{"formula": "LaPd6Zn", "sg": "P4/mmm", "xc": "r2SCAN", "average Bader volume of La [Å3]": 17.9, "average Bader volume of Pd [Å3]": 17.3, "average Bader volume of Zn [Å3]": 11.6}